First-principles data

Task: estimate the r2SCAN result for NaAgO (space group I4/mmm).
Answer: F_vib(50 K) 44 meV per atom, F_vib(100 K) 40 meV per atom, F_vib(200 K) 23 meV per atom, F_vib(298 K) -3 meV per atom, F_vib(600 K) -123 meV per atom and F_vib(1000 K) -340 meV per atom

Task: estimate the r2SCAN+rVV10 result for hexagonal Ag1 Nd3 Se7 Si1 (space group P6_3).
Answer: F_vib(50 K) 27 meV per atom, F_vib(100 K) 22 meV per atom, F_vib(200 K) -1 meV per atom, F_vib(298 K) -35 meV per atom, F_vib(600 K) -182 meV per atom and F_vib(1000 K) -437 meV per atom

Task: estimate the r2SCAN+U result for monoclinic Au1 Cr3 O8 (space group C2/m).
Answer: F_vib(50 K) 74 meV per atom, F_vib(100 K) 72 meV per atom, F_vib(200 K) 60 meV per atom, F_vib(298 K) 42 meV per atom, F_vib(600 K) -49 meV per atom and F_vib(1000 K) -223 meV per atom

Q: What does r2SCAN+rVV10 give for monoclinic Au1 Sr1 Te3 Y1 (space group P2_1/m)?
A: The F_vib(50 K) is 15 meV per atom, the F_vib(100 K) is 6 meV per atom, the F_vib(200 K) is -27 meV per atom, the F_vib(298 K) is -72 meV per atom, the F_vib(600 K) is -254 meV per atom and the F_vib(1000 K) is -556 meV per atom.

Task: estimate the r2SCAN+U result for cubic SrMn7O12.
Answer: F_vib(50 K) 63 meV per atom, F_vib(100 K) 62 meV per atom, F_vib(200 K) 54 meV per atom, F_vib(298 K) 39 meV per atom, F_vib(600 K) -45 meV per atom and F_vib(1000 K) -212 meV per atom

Task: estimate the r2SCAN result for monoclinic lanthanum niobate (space group P2/c).
Answer: F_vib(50 K) 64 meV per atom, F_vib(100 K) 62 meV per atom, F_vib(200 K) 52 meV per atom, F_vib(298 K) 35 meV per atom, F_vib(600 K) -55 meV per atom and F_vib(1000 K) -230 meV per atom

Q: What does r2SCAN give for monoclinic F4 H1 K1 O1 Te1 (space group P2_1)?
A: The F_vib(50 K) is 79 meV per atom, the F_vib(100 K) is 75 meV per atom, the F_vib(200 K) is 59 meV per atom, the F_vib(298 K) is 35 meV per atom, the F_vib(600 K) is -76 meV per atom and the F_vib(1000 K) is -276 meV per atom.

Task: estimate the r2SCAN result for CaBe2Ge2-type YIr2Si2.
Answer: F_vib(50 K) 38 meV per atom, F_vib(100 K) 35 meV per atom, F_vib(200 K) 18 meV per atom, F_vib(298 K) -8 meV per atom, F_vib(600 K) -131 meV per atom and F_vib(1000 K) -353 meV per atom

Q: What does r2SCAN give for rhombohedral potassium metathioborate (space group R-3c)?
A: The F_vib(50 K) is 56 meV per atom, the F_vib(100 K) is 52 meV per atom, the F_vib(200 K) is 34 meV per atom, the F_vib(298 K) is 8 meV per atom, the F_vib(600 K) is -110 meV per atom and the F_vib(1000 K) is -323 meV per atom.

Q: What does r2SCAN+U give for tetragonal Ba2 O6 Ta1 V1 (space group I4/mmm)?
A: The F_vib(50 K) is 58 meV per atom, the F_vib(100 K) is 56 meV per atom, the F_vib(200 K) is 46 meV per atom, the F_vib(298 K) is 27 meV per atom, the F_vib(600 K) is -68 meV per atom and the F_vib(1000 K) is -250 meV per atom.

Task: estimate the r2SCAN result for orthorhombic Cd1 Cu2 S2 Se2 Si1 (space group Fmm2).
Answer: F_vib(50 K) 35 meV per atom, F_vib(100 K) 31 meV per atom, F_vib(200 K) 11 meV per atom, F_vib(298 K) -19 meV per atom, F_vib(600 K) -153 meV per atom and F_vib(1000 K) -388 meV per atom

Task: estimate the r2SCAN+U result for tetragonal Ni2 O8 Sr1 V2 (space group I4_1cd).
Answer: F_vib(50 K) 70 meV per atom, F_vib(100 K) 69 meV per atom, F_vib(200 K) 59 meV per atom, F_vib(298 K) 43 meV per atom, F_vib(600 K) -43 meV per atom and F_vib(1000 K) -212 meV per atom

Q: What does r2SCAN give for ZnPdF6 (space group R-3)?
A: The F_vib(50 K) is 56 meV per atom, the F_vib(100 K) is 54 meV per atom, the F_vib(200 K) is 43 meV per atom, the F_vib(298 K) is 23 meV per atom, the F_vib(600 K) is -75 meV per atom and the F_vib(1000 K) is -262 meV per atom.

Q: What does r2SCAN+rVV10 give for RhSiTe3 (space group R-3)?
A: The F_vib(50 K) is 31 meV per atom, the F_vib(100 K) is 27 meV per atom, the F_vib(200 K) is 6 meV per atom, the F_vib(298 K) is -26 meV per atom, the F_vib(600 K) is -165 meV per atom and the F_vib(1000 K) is -409 meV per atom.

Q: What does r2SCAN give for trigonal C1 N2 O2 V2 (space group P-3m1)?
A: The F_vib(50 K) is 96 meV per atom, the F_vib(100 K) is 95 meV per atom, the F_vib(200 K) is 90 meV per atom, the F_vib(298 K) is 78 meV per atom, the F_vib(600 K) is 10 meV per atom and the F_vib(1000 K) is -131 meV per atom.

Task: estimate the r2SCAN result for hexagonal F10 Gd3 Rb1 (space group P6_3mc).
Answer: F_vib(50 K) 42 meV per atom, F_vib(100 K) 39 meV per atom, F_vib(200 K) 25 meV per atom, F_vib(298 K) 0.0 meV per atom, F_vib(600 K) -115 meV per atom and F_vib(1000 K) -327 meV per atom